Computed values

Calculations on the surface reaction cyclo[CH2CH2CH2CH2CH](ads) → cyclo[CH2CH2CH2CHCH](ads) + H(ads) on Mo(110) with r2SCAN+rVV10//rev-vdW-DF2 (remark: the same calculation in rev-vdW-DF2 missed its lab check) yield an activation barrier from the adsorbed reactant of 0.23 eV. Calculations on the reaction CHCHCHC* → CHCHC* + CH* on Ru(0001) precovered with 11.8 O per nm² (1.02 nm² cell) with rev-vdW-DF2 (remark: this method missed its lab check on clean surfaces' barriers) yield an activation barrier from the adsorbed reactant of 0.99 eV and an energy of the transition state less that on the clean surface, both relative to the gas of 2.56 eV.